Simulation summary

When molybdenum interstitial in methylated silica glass (SiCOH) with two methyls per three silicon atoms (charge 0 e, most stable site in each amorphous cell, cell-averaged) is calculated with r2SCAN+rVV10 on r2SCAN geometries (remark: not checked against measurements; the glass is a bond-switching model), the E_sol (ref. bulk Mo) is 4.79 eV and the solution energy relative to a free Mo atom is -1.20 eV. When interstitial H in zinc-blende SiGe (space group F-43m) (an ordered alloy, net spin 0 μB at charge +1 and 1 μB at charge 0, in a metastable form at charge 0) is calculated with DFT (r2SCAN) (remark: one charge is never the lowest (negative U); this method missed its lab check), the trap level Et − Ev (+/0) is 0.57 eV and the trap depth Ec − Et (+/0) is 0.21 eV. We ran RPBE on rescaled rev-vdW-DF2 geometries on a single H_Si defect 0.6 Å beneath the Si-terminated (111) surface of C54-TiSi₂ (axes a < b < c, H sits at the side of the vacancy, whose formation is included) (remark: the same calculation in rev-vdW-DF2 missed its lab check on pure metals; the clean surface is partly reconstructed) and found that its substitution energy (H taken from gaseous ½ H2, Si returned to solid Si) is 0.91 eV and its energy of segregation from the corresponding site 4.4 Å deep to this site (negative if favorable) is -1.00 eV. When interstitial Cr in alpha-Al2O3 (space group R-3c) is calculated with DD-RSH-CAM, the d_min(Cr–O), q = +2 is 1.97 Å, the d_min(Cr–O), q = +1 is 2.04 Å and the d_min(Cr–O), q = 0 is 2.10 Å.